Simulation summary

According to r²SCAN+rVV10, BaLaS2 (R-3m, #166) has a nearest neighbours (La–S) of 2.95 Å and a nearest neighbours (Ba–S) of 3.15 Å.
According to r²SCAN+rVV10, CsRbAuAs (P21/m) has a nearest neighbours (Au–As) of 2.50 Å, a nearest neighbours (Rb–As) of 3.54 Å and a nearest neighbours (Cs–Rb) of 3.64 Å.
According to r²SCAN+rVV10, Co5IrTe12 (C2/m, #12) has a nearest neighbours (Co–Te) of 2.53 Å and a nearest neighbours (Ir–Te) of 2.64 Å.
According to r²SCAN+rVV10, LiCeBr5 (C2/c) has a nearest neighbours (Li–Br) of 2.53 Å and a nearest neighbours (Ce–Br) of 2.74 Å.